crystal & system & theory & remark & result \\
\hline
β-Si$_3$N$_4$(0001) termination carrying 6.0 NH$_2$ + 6.0 NH per nm² & surface N atom (bonded to 2 H and Si, and to Hf of the adsorbate; 0.1 Å above the adsorbate-free surface's top heavy atom) beside the adsorbed product of the step Hf-N-H* + AlMe3 → Hf-N-AlMe2* + CH4 (earlier: HfCl4 binds at N-H and loses Cl as HCl, then NH3 replaces the grafted group's Cl with NH2, releasing HCl (three times)), at a coverage of 0.67/nm² & PBEsol ΔSCF on r²SCAN+rVV10 geometries & its lab check passed, but had no case like this; the product may have lower forms & BE(N 1s) relative to E$_{vac}$ of the surface prior to adsorption (single-line experimental calibration) 402.50 eV; ΔE$_B$(N 1s) relative to the substrate line 1.95 eV \\
hydroxylated m-HfO$_2$($\bar{1}$11) slab with 2.3 singly coordinated and 2.3 bridge-bonded OH groups per nm² of surface & N atom (in C6H17HfN2; bonded to 2 C and Hf) of the adsorbed product of the step O-Hf(NEtMe)3* → O-HfH(NEtMe)2* + MeN=CHMe (earlier: Hf(NEtMe)4 binds at O-H and loses NEtMe as HNEtMe), at a coverage of 0.76/nm² & HSE06 ΔSCF on r²SCAN+rVV10 geometries & its lab check passed, but had no case like this; the product may have lower forms & BE(N 1s) relative to E$_{vac}$ of the surface prior to adsorption (single-line experimental calibration) 402.57 eV \\
hydroxylated α-cristobalite SiO$_2$(101) (single silanols, 4.9 OH/nm²) & N atom (in C9H17HfN2; bonded to 2 C and Hf; accepting an H bond from O; one of 2 alike) of the adsorbed product of the step O-H* + HfCp(NMe2)3 → O-Hf(C5H5)(NMe2)2* + HNMe2, at a coverage of 0.61/nm² & HSE06 ΔSCF on r²SCAN+rVV10 geometries & its lab check passed, but had no case like this; the product may have lower forms & BE(N 1s) relative to E$_{vac}$ of the surface prior to adsorption (single-line experimental calibration) 403.58 eV \\
clean Mo(110) & N atom (bonded to H, C and N, and to Mo of the surface) of intact adsorbed benzotriazole, at a coverage of 0.89/nm² & r²SCAN ΔSCF on r²SCAN+rVV10 geometries & its lab check passed, but had no case like this & BE(N 1s) relative to the Fermi edge with single-line experimental calibration 400.55 eV \\
(2×2) phase of fcc-site O on Ir(111) at 1/4 ML coverage & N atom (in C4H12NSi; bonded to 2 C and Si, and to Ir of the surface) of reacted SiMe3(NMe2) (split into C4H12NSi (on Ir and O) and CH3 (on O)), at a coverage of 0.98/nm² & RPBE ΔSCF on r²SCAN+rVV10 geometries & its lab check passed, but had no case like this; other products may be lower & BE(N 1s) relative to the Fermi edge with single-line experimental calibration 399.32 eV \\
clean C54 TiSi$_2$(001) surface & N atom (in C12H29N3Ta; bonded to 2 C and Ta) of reacted Ta(NtBu)(NEt2)3 (split into C12H29N3Ta (on Si and Ti) and C4H10N (on Si and Ti)), at a coverage of 0.64/nm² & RPBE ΔSCF on r²SCAN+rVV10 geometries & its lab check passed, but had no case like this; the thin slab distorts; the surface is metastable, as it has a lower form; other products may be lower & BE(N 1s) relative to the Fermi edge with single-line experimental calibration 398.09 eV \\
clean Ru(0001) & N atom (in C2H6N; bonded to 2 C, and to 2 Ru of the surface) of the adsorbed product of the step Ta(NMe2)5 → Ta(NMe2)4* + NMe2*, at a coverage of 0.99/nm² & r²SCAN ΔSCF on r²SCAN+rVV10 geometries & its lab check passed, but had no case like this; the product may have lower forms & BE(N 1s) relative to the Fermi edge with single-line experimental calibration 398.58 eV \\
bare NiAl(110) & N atom (bonded to 2 H and N, and to Al of the surface) of intact adsorbed N2H4, coverage 1.08 per nm² & r²SCAN ΔSCF on r²SCAN+rVV10 geometries & its lab check passed, but had no case like this & BE(N 1s) relative to the Fermi edge with single-line experimental calibration 400.88 eV \\
AlN(10$\bar{1}$0) with 1 ML of NH$_2$ on Al and 1 ML of H on N (1 ML = one per top-layer atom of that element) & surface N atom (bonded to 2 H and Al, and to Hf of the adsorbate; 0.1 Å above the adsorbate-free surface's top heavy atom) beside the adsorbed product of the step N-H* + HfCl4 → N-HfCl3* + HCl, at a coverage of 1.08/nm² & r²SCAN ΔSCF on r²SCAN+rVV10 geometries & its lab check passed, but had no case like this; the product may have lower forms & BE(N 1s) relative to E$_{vac}$ of the surface prior to adsorption (single-line experimental calibration) 402.89 eV; ΔE$_B$(N 1s) relative to the substrate line 2.02 eV; initial-state term of ΔE$_B$(N 1s) relative to the substrate line 1.11 eV; N 1s final-state shift vs. the substrate line 0.91 eV \\
bare RuAl(110) & N atom (bonded to 2 C and Si) of intact adsorbed SiH3(NEt2), coverage 1.00 per nm² & r²SCAN ΔSCF on r²SCAN+rVV10 geometries & its lab check passed, but had no case like this; at best metastable, as a reacted form is lower & BE(N 1s) relative to the Fermi edge with single-line experimental calibration 398.59 eV \\
CoSi$_2$(111) without adsorbates, its outer trilayer consisting of one Co plane between two Si planes & N atom (bonded to 2 C and Zr, and to Si of the surface; one of 3 alike) of intact adsorbed Zr(NEtMe)4, at a coverage of 0.91/nm² & RPBE ΔSCF on r²SCAN+rVV10 geometries & its lab check passed, but had no case like this & BE(N 1s) relative to the Fermi edge with single-line experimental calibration 398.82 eV \\
TiN(111) with NH adsorbed at 100% of the lattice positions that the next N atoms would occupy & surface N atom (bonded to 3 Ti, and to Ti of the adsorbate; level with the adsorbate-free surface's top heavy atom) beside the adsorbed product of the step N-H* + TiCl4 → N-TiCl3* + HCl, at a coverage of 1.08/nm² & RPBE ΔSCF on r²SCAN+rVV10 geometries & its lab check passed, but had no case like this; an idealized termination; the product may have lower forms & BE(N 1s) relative to the Fermi edge with single-line experimental calibration 396.07 eV; ΔE$_B$(N 1s) relative to the substrate line -1.15 eV \\